DFT results

## reaction Pt(MeCp)(CH3)3(g) + 26 H2O2(g) → Pt(s) + 9 CO2(g) + 34 H2O(g)
RPBE//rev-vdW-DF2 results
remark: this method missed its lab check, putting depositions too far uphill
ΔEel for the reaction: -83.35 eV
Gibbs free energy change at 200 °C for gaseous reactants and products each at 1 bar: -93.93 eV
Gibbs free energy change at 300 °C for gaseous reactants and products each at 1 bar: -96.03 eV
Gibbs free energy change at 400 °C for gaseous reactants and products each at 1 bar: -98.07 eV

## reaction Ir(C2H4)2(acac)(g) + 7/2 O2(g) → Ir(s) + 9 CO(g) + 15/2 H2(g), acac: acetylacetonate
rev-vdW-DF2 results
remark: this method missed its lab check, putting depositions too far uphill
ΔEel for the reaction: -2.73 eV
Gibbs free energy change at 200 °C for gaseous reactants and products each at 1 bar: -12.64 eV
Gibbs free energy change at 300 °C for gaseous reactants and products each at 1 bar: -14.31 eV
Gibbs free energy change at 400 °C for gaseous reactants and products each at 1 bar: -16.00 eV

## the reaction MoBr4(g) + 3 SiH3CH3(g) → MoSi2(s) + SiBr4(g) + 3 H2(g) + 3 CH4(g)
r2SCAN+rVV10//rev-vdW-DF2 results
remark: this method missed its lab check, putting depositions too far uphill
ΔEel for the reaction: -4.53 eV
Gibbs free energy change at 200 °C for gaseous reactants and products each at 1 bar: -5.56 eV
Gibbs free energy change at 300 °C for gaseous reactants and products each at 1 bar: -5.78 eV
Gibbs free energy change at 400 °C for gaseous reactants and products each at 1 bar: -6.00 eV

## reaction Mo(N(CH3)2)4(g) + 24/13 SiH4(g) → Mo(s) + 24/13 SiH3N(CH3)2(g) + 24/13 HN(CH3)2(g) + 4/13 C2H6(g) + 2/13 N2(g)
rev-vdW-DF2 results
remark: this method missed its lab check, putting depositions too far uphill
ΔEel for the reaction: -2.24 eV
Gibbs free energy change at 200 °C for gaseous reactants and products each at 1 bar: -3.17 eV
Gibbs free energy change at 300 °C for gaseous reactants and products each at 1 bar: -3.40 eV
Gibbs free energy change at 400 °C for gaseous reactants and products each at 1 bar: -3.62 eV

## the reaction WF6(g) + 2 (CH3)2NNH2(g) → W(s) + 2 CH3NCH2(g) + N2(g) + 6 HF(g)
optB88-vdW//rev-vdW-DF2 results
remark: this method missed its lab check, putting depositions too far uphill
ΔEel for the reaction: 4.13 eV
Gibbs free energy change at 200 °C for gaseous reactants and products each at 1 bar: -0.55 eV
Gibbs free energy change at 300 °C for gaseous reactants and products each at 1 bar: -1.43 eV
Gibbs free energy change at 400 °C for gaseous reactants and products each at 1 bar: -2.32 eV

## reaction TiF4(g) + 37/12 SiH3CH3(g) → TiSi2(s) + 1/3 SiF3CH3(g) + 3/4 SiF4(g) + 13/4 H2(g) + 11/4 CH4(g)
optB88-vdW//rev-vdW-DF2 results
remark: this method missed its lab check, putting depositions too far uphill
ΔEel for the reaction: -1.81 eV
Gibbs free energy change at 200 °C for gaseous reactants and products each at 1 bar: -2.95 eV
Gibbs free energy change at 300 °C for gaseous reactants and products each at 1 bar: -3.20 eV
Gibbs free energy change at 400 °C for gaseous reactants and products each at 1 bar: -3.45 eV

## the reaction 2 Ni(PF3)4(g) + 3/2 [AlCl3]2(g) + 9/2 H2(g) → Ni2Al3(s) + 8 PF3(g) + 9 HCl(g)
optB88-vdW//rev-vdW-DF2 results
remark: this method missed its lab check, putting depositions too far uphill
ΔEel for the reaction: 12.35 eV
Gibbs free energy change at 200 °C for gaseous reactants and products each at 1 bar: 5.10 eV
Gibbs free energy change at 300 °C for gaseous reactants and products each at 1 bar: 3.71 eV
Gibbs free energy change at 400 °C for gaseous reactants and products each at 1 bar: 2.34 eV

## the reaction Rh(MeCp)(chd)(g) + 3 N2H4(g) → Rh(s) + C6H6(g) + 6 HCN(g) + 15/2 H2(g), chd: 1,3-cyclohexadiene
RPBE//rev-vdW-DF2 results
remark: this method missed its lab check, putting depositions too far uphill
ΔEel for the reaction: 5.57 eV
Gibbs free energy change at 200 °C for gaseous reactants and products each at 1 bar: -3.48 eV
Gibbs free energy change at 300 °C for gaseous reactants and products each at 1 bar: -4.95 eV
Gibbs free energy change at 400 °C for gaseous reactants and products each at 1 bar: -6.43 eV

## the reaction Co(acac)2(g) + CH3CH2OH(g) → Co(s) + CH3CHO(g) + 4 C2H4(g) + 2 CO2(g), acac: acetylacetonate
rev-vdW-DF2 results
remark: this method missed its lab check, putting depositions too far uphill
ΔEel for the reaction: 2.88 eV
Gibbs free energy change at 200 °C for gaseous reactants and products each at 1 bar: -1.28 eV
Gibbs free energy change at 300 °C for gaseous reactants and products each at 1 bar: -2.06 eV
Gibbs free energy change at 400 °C for gaseous reactants and products each at 1 bar: -2.83 eV

## the reaction HfBr4(g) + 3 SiH3CH3(g) → HfSi(s) + 2 SiBr2(g) + 3 H2(g) + 3 CH4(g)
rev-vdW-DF2 results
remark: this method missed its lab check, putting depositions too far uphill
ΔEel for the reaction: 2.52 eV
Gibbs free energy change at 200 °C for gaseous reactants and products each at 1 bar: 0.29 eV
Gibbs free energy change at 300 °C for gaseous reactants and products each at 1 bar: -0.17 eV
Gibbs free energy change at 400 °C for gaseous reactants and products each at 1 bar: -0.62 eV

## the reaction Ni(CO)4(g) + 4 O3(g) → Ni(s) + 4 CO2(g) + 4 O2(g)
r2SCAN+rVV10//rev-vdW-DF2 results
remark: this method missed its lab check, putting depositions too far uphill
ΔEel for the reaction: -17.18 eV
Gibbs free energy change at 200 °C for gaseous reactants and products each at 1 bar: -18.68 eV
Gibbs free energy change at 300 °C for gaseous reactants and products each at 1 bar: -19.02 eV
Gibbs free energy change at 400 °C for gaseous reactants and products each at 1 bar: -19.35 eV

## reaction 2 Ni(Me-amd)2(g) + SiH3CH3(g) → Ni2Si(s) + 4 CH3NC(CH3)NCH2(g) + 7/2 H2(g) + CH3(g), Me-amd: N,N'-dimethylacetamidinate
RPBE//rev-vdW-DF2 results
remark: this method missed its lab check, putting depositions too far uphill
ΔEel for the reaction: 3.45 eV
Gibbs free energy change at 200 °C for gaseous reactants and products each at 1 bar: -1.01 eV
Gibbs free energy change at 300 °C for gaseous reactants and products each at 1 bar: -1.77 eV
Gibbs free energy change at 400 °C for gaseous reactants and products each at 1 bar: -2.54 eV

## reaction 5 TiCpCl3(g) + 7 SiH3N(CH3)2(g) → Ti5Si3(s) + 4 cyclo[CH(SiH3)CHCHCHCH](g) + CpH(g) + 7 CH3NCH2(g) + 15 HCl(g)
RPBE//rev-vdW-DF2 results
remark: this method missed its lab check, putting depositions too far uphill
ΔEel for the reaction: 24.99 eV
Gibbs free energy change at 200 °C for gaseous reactants and products each at 1 bar: 13.68 eV
Gibbs free energy change at 300 °C for gaseous reactants and products each at 1 bar: 11.64 eV
Gibbs free energy change at 400 °C for gaseous reactants and products each at 1 bar: 9.59 eV

## reaction ZrCl4(g) + 8 SiH3Cl(g) → ZrSi2(s) + 6 SiCl2(g) + 12 H2(g)
optB88-vdW//rev-vdW-DF2 results
remark: this method missed its lab check, putting depositions too far uphill
ΔEel for the reaction: 8.44 eV
Gibbs free energy change at 200 °C for gaseous reactants and products each at 1 bar: 2.61 eV
Gibbs free energy change at 300 °C for gaseous reactants and products each at 1 bar: 1.53 eV
Gibbs free energy change at 400 °C for gaseous reactants and products each at 1 bar: 0.44 eV

## reaction Ta(CH3)3Cl2(g) → 3/5 TaC(s) + 3/20 C(s) + 2/5 TaCl5(g) + 9/4 CH4(g)
rev-vdW-DF2 results
remark: this method missed its lab check, putting depositions too far uphill
ΔEel for the reaction: -2.52 eV
Gibbs free energy change at 200 °C for gaseous reactants and products each at 1 bar: -3.25 eV
Gibbs free energy change at 300 °C for gaseous reactants and products each at 1 bar: -3.40 eV
Gibbs free energy change at 400 °C for gaseous reactants and products each at 1 bar: -3.54 eV

## reaction 5 MoCl5(g) + 3 SiCl4(g) + 37/2 H2(g) → Mo5Si3(s) + 37 HCl(g)
RPBE//rev-vdW-DF2 results
remark: this method missed its lab check, putting depositions too far uphill
ΔEel for the reaction: 7.61 eV
Gibbs free energy change at 200 °C for gaseous reactants and products each at 1 bar: 0.22 eV
Gibbs free energy change at 300 °C for gaseous reactants and products each at 1 bar: -1.34 eV
Gibbs free energy change at 400 °C for gaseous reactants and products each at 1 bar: -2.86 eV